## K3Na3Cd3Sn2PbS12 (C2)
LDA results
remark: doubtful: it includes the strain energy of another functional's geometry
ΔE_mix vs. I-4 KNaCdSnS4 and I-4 KNaCdPbS4: 0.170 meV per atom